Calculated properties

Ruddlesden-Popper Sr3Mo2O7, bands: r2scan, kelvin: 600 by r²SCAN+DMFT on the frontier bands at 600 K, paramagnetic → paramagnet's gap by DMFT on the frontier bands 0.0 eV